Simulation summary

At the RPBE on rescaled rev-vdW-DF2 geometries level, H substituting for one Ir atom 0.7 Å beneath the stepped Ir(211) surface (H against the vacancy wall, formation of the vacancy counted) (remark: the same calculation in rev-vdW-DF2 missed its lab check on pure metals; metastable, as the impurity lies lower away from the site) shows an E_sub(H_Ir), references ½ H₂ gas and solid Ir of 0.90 eV and a segregation energy E_seg with respect to the same type of site at a depth of 4.6 Å (negative if this site is favoured) of -1.01 eV.

At the PBEsol ΔSCF on r2SCAN+rVV10 geometries level, an I atom (in HfI3; bonded to Hf, and to Si of the surface; one of 2 alike) of reacted HfI4 (split into HfI3 (on Co and Si) and I (on Co and Si)) on clean Si-Co-Si trilayer-terminated CoSi₂(111) (adsorption density 0.91 nm⁻²) (remark: not checked against measurements; other products may be lower) shows a ΔBE(I 3d5/2) vs. I bonded to Hf in HfI₄(g) (adsorbate-free surface work function Φ added) of -1.80 eV.

At the ωB97M-V//ωB97X-D3(BJ) level, gaseous TeH(NHtBu) (name: (tert-butylamido)hydridotellurium) (remark: the ion is at best metastable) shows a cation energy change on optimisation from the neutral molecule's geometry of -0.76 eV.

According to rev-vdW-DF2, SiH₃ adsorbed on Si-terminated tetragonal MoSi₂(112) precovered with 6.5 CH₃ per nm² (1.24 nm² of surface per periodic cell) (remark: the surface itself rearranges; the layer has a lower arrangement that the search missed; may include a further rebuilding of the surface) has a shortest Si-Mo distance (adsorbate Si, surface Mo) of 2.52 Å, a shortest Si(adsorbate)–Si(surface) bond length of 2.69 Å, a shortest H-Si distance (adsorbate H, surface Si) of 1.77 Å and a maximum Si–H bond distance in the adsorbate of 1.61 Å.